DFT results

| crystal | space group | case | functional | result |
|---|---|---|---|---|
| MAX-phase V2CGe | - | at 9 GPa | HSE06 | density of states N(E) averaged over approximately EF ± 0.2 eV 0.340 states/eV per atom |
| Cd2HgSnS4 | Pmm2 | - | HSE06 | theoretical direct band gap 1.830 eV |